Within r2SCAN meta-GGA, an isolated [10-10] nanowire with a diameter of 0.74 nm, made of Pd2Al3 in P-3m1 (20 atoms/cell, cell formula Al12Pd8, 300 K, I ∥ wire axis, site-projected within atomic spheres) (remark: partly reconstructed from the ideal cut; a lower structure may have been missed) is found to have a proportion of the total ballistic conductance G_bal on atoms with reduced coordination of 83.0 %.
Si–N bond cleavage by aqueous OH⁻ in the silicon nitride cluster model Si(NH2)3-NH2 (extra explicit waters: 6, etchant: 1 M, mechanism: associative) was studied in ωB97M-V/SMD//B3LYP-D4 (remark: this method missed its lab check; ωB97M-V's Si-N barriers are far below those from measured etch rates), where its gas-phase electronic contribution to the activation free energy at 25 °C equals -0.2 kJ mol⁻¹, its continuum solvation contribution to ΔG‡ at 25 °C equals -7.2 kJ mol⁻¹, its ZPE correction to the activation free energy at 25 °C equals 10.8 kJ mol⁻¹, its thermal enthalpy component of the free energy barrier at 25 °C equals -1.1 kJ mol⁻¹ and its entropic contribution (−TΔS‡) to the Gibbs free energy of activation at 25 °C equals 52.0 kJ mol⁻¹.
Within LAK with a full core hole on r2SCAN geometries, an O atom (neighbours Zn at 1.95 Å (which has 4 O), Zn at 1.96 Å (4 O), In at 2.10 Å (3 O), In at 2.51 Å (5 O); 2.86 Å from the defect) at an O vacancy (charge 0; the missing O was bonded to 1 In and 2 Zn; nearest metals In at 1.2 Å, Zn at 1.8 Å, Zn at 1.8 Å, In at 3.4 Å and Zn at 3.5 Å) in amorphous In-Zn oxide (In:Zn = 1:1) (remark: such values missed their lab check; a learned potential made the glass) is found to have an O K-edge XANES onset shift (same atom, with defect minus without) of 0.28 eV and a centre-of-gravity shift of the O K-edge absorption spectrum with respect to the same atom in the defect-free cell of -0.14 eV.
Within HSE06 hybrid DFT, Al-site Co in rhombohedral perovskite LaAlO3 (most stable configuration of each charge state) (remark: rough, as the host's stress is far from linear; not checked against measurements) is found to have a ΔE^f (q = 0, hydrostatic, ΔV/V_0 = -1.5%) of -4 meV, a ΔE^f (q = 0, hydrostatic, ΔV/V_0 = +1.5%) of 4 meV, an E_form(ε_biax = -2%) − E_form(ε_biax = 0), (001) plane, q = 0 of -18 meV, an E_form(ε_biax = +2%) − E_form(ε_biax = 0), (001) plane, q = 0 of -16 meV, a strain-induced shift in formation energy for charge state q = 0, uniaxial stress along [100], ε = -1% of -3 meV and a strain-induced shift in formation energy for charge state q = 0, uniaxial stress along [100], ε = +1% of -3 meV.